Simulation summary

HfGeSiN4 [Cm] | DFT (PBEsol) | average nearest-neighbor distance at the 6-coordinate Hf site: 2.134 Å
In2AlAs3 [P3m1], -2.4% strain applied along the [11-20] axis | DFT (PBEsol) | average lateral strain: 0.651 %
CuZr [Cm], -1.5% biaxial strain in the (010) plane | revPBE | mean density of states in a window of roughly ±0.2 eV centred on EF: 0.989 states/eV per atom
WMoGe2Si2 [Cm], -3% equibiaxial strain in (010), other strain components zero | BLYP | theoretical band gap Eg: 0.00 eV